First-principles data

compound  symmetry  case  functional  result
monoclinic GeVTe6  C2/m  (100) face, top layer 2 Te, then 2 Te and Te  r2SCAN+rVV10  on-site magnetic moment μ of the outermost V atoms 1.42 μ_B
rhombohedral CeRbSe2  R-3m  (10-14) face, top layer Se, then RbCe  r2SCAN+rVV10  on-site magnetic moment μ of the outermost Ce atoms 1.02 μ_B